DFT results

According to HSE06-D3(BJ)//r²SCAN+rVV10, the reaction O-H* + SiH(NMe2)3 → O-SiH(NMe2)2* + HNMe2 (first ligand exchange) on hydroxylated w-ZnO(10-10) (3.0 terminal OH, 3.0 bridging OH and 3.0 H<sub>2</sub>O per nm²) (1.34 nm² surface cell) (remark: r2SCAN+rVV10 missed its lab check on barriers; a higher saddle may lie on the way; a lower path may exist; the by-product is still bonded) has a barrier for the back reaction of the adsorbed products of 0.19 eV.